At the level of a collision-limit estimate on r2SCAN-D4//PBE0-D3(BJ), the gas-phase reaction TiCl(OMe)3 → Ti(OMe)3 + Cl (remark: not checked against measurements) shows an upper-limit estimate of log10(k∞ / s⁻¹) at T = 200 °C of -31.2, an upper-limit estimate of log10(k∞ / s⁻¹) at T = 300 °C of -22.7 and an upper-limit estimate of log10(k∞ / s⁻¹) at T = 400 °C of -16.7.
According to a collision-limit estimate on CCSD(T)//PBE0-D3(BJ), the gas-phase reaction Fe(CO)4(thf) → Fe(CO)3(thf) + CO (thf: tetrahydrofuran) (remark: not checked against measurements; a ground state's spin is unsure; a large T1 diagnostic; the program warned about an electronic state) has an upper-limit estimate of log10(k∞ / s⁻¹) at T = 200 °C of 6.3, an upper-limit estimate of log10(k∞ / s⁻¹) at T = 300 °C of 8.7 and an upper-limit estimate of log10(k∞ / s⁻¹) at T = 400 °C of 10.3.
At the level of a collision-limit estimate on CCSD(T)//PBE0-D3(BJ), the gas-phase reaction Zr(NMe2)3(OAc) → Zr(NMe2)3 + OAc (remark: not checked against measurements; the program warned about an electronic state) shows an upper-limit estimate of log10(k∞ / s⁻¹) at T = 200 °C of -41.8, an upper-limit estimate of log10(k∞ / s⁻¹) at T = 300 °C of -31.1 and an upper-limit estimate of log10(k∞ / s⁻¹) at T = 400 °C of -23.6.
According to a collision-limit estimate on PBE0-D3(BJ), the gas-phase reaction [RhCl(PF3)2]2 → 2 RhCl(PF3)2 (remark: not checked against measurements) has an upper-limit estimate of log10(k∞ / s⁻¹) at T = 200 °C of -5.7, an upper-limit estimate of log10(k∞ / s⁻¹) at T = 300 °C of -1.1 and an upper-limit estimate of log10(k∞ / s⁻¹) at T = 400 °C of 2.2.
At the level of a collision-limit estimate on PBE0-D3(BJ), the gas-phase reaction MoCl4(NCMe)2 → MoCl3(NCMe)2 + Cl (NCMe: acetonitrile) (remark: not checked against measurements; a ground state's spin is unsure) shows an upper-limit estimate of log10(k∞ / s⁻¹) at T = 200 °C of -13.4, an upper-limit estimate of log10(k∞ / s⁻¹) at T = 300 °C of -8.0 and an upper-limit estimate of log10(k∞ / s⁻¹) at T = 400 °C of -4.3.
According to a collision-limit estimate on CCSD(T)//PBE0-D3(BJ), the gas-phase reaction GaMe2(iPr) → GaMe2 + iPr (remark: not checked against measurements) has an upper-limit estimate of log10(k∞ / s⁻¹) at T = 400 °C of -2.8.
At the level of a collision-limit estimate on ωB97M-V//PBE0-D3(BJ), the gas-phase reaction BMe2(SiH3) → BMe(SiH3) + Me (remark: not checked against measurements) shows an upper-limit estimate of log10(k∞ / s⁻¹) at T = 200 °C of -28.0, an upper-limit estimate of log10(k∞ / s⁻¹) at T = 300 °C of -19.9 and an upper-limit estimate of log10(k∞ / s⁻¹) at T = 400 °C of -14.2.
According to a collision-limit estimate on ωB97M(2)//PBE0-D3(BJ), the gas-phase reaction Ta(CF3)F4 → Ta(CF3)F3 + F (remark: not checked against measurements) has an upper-limit estimate of log10(k∞ / s⁻¹) at T = 200 °C of -46.1, an upper-limit estimate of log10(k∞ / s⁻¹) at T = 300 °C of -35.1 and an upper-limit estimate of log10(k∞ / s⁻¹) at T = 400 °C of -27.4.